DFT results

Q: What does DFT-LDA give for monoclinic Al<sub>2</sub>Ag<sub>4</sub>Y<sub>3</sub> in C2/m?
A: The lowest optical phonon at the zone centre (negative if imaginary) is 36.31 cm⁻¹.

Task: estimate the DFT-LDA result for rhombohedral ordered AlP<sub>0.5</sub>As<sub>0.5</sub> in R3m.
Answer: lowest optical phonon at the zone centre (negative if imaginary) 86.48 cm⁻¹

Q: What does PET-OMat-S (machine-learned potential) give for Hg3CdSe2Te2 in R3m?
A: The lowest optical phonon at the zone centre (negative if imaginary) is 18.48 cm⁻¹.

Task: estimate the SevenNet-l3i5 (machine-learned potential) result for tetragonal AlGaCo in P4<sub>2</sub>/mmc.
Answer: lowest optical phonon at the zone centre (negative if imaginary) 77.09 cm⁻¹

Q: What does BEEF-vdW give for cubic Sc<sub>6</sub>Mg<sub>2</sub>O in Fm-3m?
A: The lowest optical phonon at the zone centre (negative if imaginary) is 59.66 cm⁻¹.

Task: estimate the rev-vdW-DF2 result for trigonal SnLi<sub>2</sub>Br<sub>6</sub> in P-31m.
Answer: lowest optical phonon at the zone centre (negative if imaginary) 60.31 cm⁻¹

Task: estimate the DFT (PBEsol) result for tetragonal In<sub>3</sub>Gd<sub>2</sub>Ce in P4/mmm.
Answer: lowest optical phonon at the zone centre (negative if imaginary) 58.44 cm⁻¹

Task: estimate the HSE12s result for tetragonal Ti<sub>2</sub>Pb<sub>2</sub>O<sub>5</sub> in P4/mmm.
Answer: lowest optical phonon at the zone centre (negative if imaginary) -171.2 cm⁻¹

Q: What does HSE03 give for rhombohedral ordered NbGa<sub>0.5</sub>Al<sub>1.5</sub> in R-3m?
A: The lowest optical phonon at the zone centre (negative if imaginary) is 91.72 cm⁻¹.

Q: What does MACE-MPA-0 (machine-learned potential) give for tetragonal Ag<sub>2</sub>SrTe<sub>2</sub> in I4/mmm?
A: The lowest optical phonon at the zone centre (negative if imaginary) is 50.13 cm⁻¹.

Task: estimate the SevenNet-l3i5 (machine-learned potential) result for tetragonal Al<sub>3</sub>Co<sub>4</sub>Ti in I4/mmm.
Answer: lowest optical phonon at the zone centre (negative if imaginary) 147.7 cm⁻¹

Q: What does DFT (r2SCAN) give for tetragonal AuFe<sub>4</sub>Nb<sub>5</sub> in P4/mmm (remark: doubtful)?
A: The lowest optical phonon at the zone centre (negative if imaginary) is 45.77 cm⁻¹.